Simulation summary

DFT-PBEsol predicts that Ca₂OSc₂Si₂ in No. 139 (remark: without LO-TO splitting) has a highest zone-center phonon frequency of 472 cm⁻¹. DFT-r2SCAN gives Al₂As₅B₂In in No. 160 (remark: without LO-TO splitting) a highest zone-center phonon frequency of 624 cm⁻¹. DFT-r2SCAN gives cadmium zinc oxide (CdZnO₂) in No. 31 (remark: without LO-TO splitting) a highest zone-center phonon frequency of 543 cm⁻¹. DFT-PBEsol predicts that WC-type CTa (remark: without LO-TO splitting) has a highest zone-center phonon frequency of 522 cm⁻¹. DFT-r2SCAN predicts that AlAsGa₂Sb₂ in No. 156 (+1.5% axial strain in the [0001] direction) (remark: without LO-TO splitting) has a highest zone-center phonon frequency of 325 cm⁻¹. DFT-PBEsol gives Cd₃MgSeTe₃ in No. 156 (+1.5% axial strain in the [112̄0] direction) (remark: without LO-TO splitting) a highest zone-center phonon frequency of 260 cm⁻¹. SevenNet-0 (machine-learned potential) predicts that Ag₂GeLaSi in No. 107 (-1.2% equibiaxial strain in (001)) (remark: without LO-TO splitting) has a highest zone-center phonon frequency of 324 cm⁻¹. HSE12 predicts that Ta₃NbW₂ intermetallic in No. 123 (remark: without LO-TO splitting) has a highest zone-center phonon frequency of 206 cm⁻¹. BEEF-vdW predicts that RbY2CsS4 in P-6m2 (remark: without LO-TO splitting) has a highest zone-center phonon frequency of 300 cm⁻¹. rVV10 gives titanium molybdenum telluride (TiMoTe₄) in No. 59 (same cell size and shape as ZrMoTe₄) (remark: without LO-TO splitting) a highest zone-center phonon frequency of 248 cm⁻¹. DFT-r2SCAN gives As₄Ga₅Sb in No. 160 (same cell size and shape as In₅As₄Sb) (remark: without LO-TO splitting) a highest zone-center phonon frequency of 207 cm⁻¹. MACE-MPA-0 (machine-learned potential) predicts that TiNb3C2P2 in P3m1 (remark: without LO-TO splitting) has a highest zone-center phonon frequency of 537 cm⁻¹. GFN1-xTB (tight binding) gives C₅Si₃ in No. 8 (remark: without LO-TO splitting) a highest zone-center phonon frequency of 984 cm⁻¹. DFT-r2SCAN predicts that Cu₂S₃Si in No. 44 (same cell size and shape as Cu₂GeS₃) (remark: without LO-TO splitting) has a highest zone-center phonon frequency of 533 cm⁻¹. DFT-r2SCAN gives ideal beta-cristobalite GaO₄P (remark: without LO-TO splitting) a highest zone-center phonon frequency of 1190 cm⁻¹. DFT-r2SCAN gives Cd₅SSe₅Zn in No. 146 (+0.5% equibiaxial strain in (0001)) (remark: without LO-TO splitting) a highest zone-center phonon frequency of 267 cm⁻¹.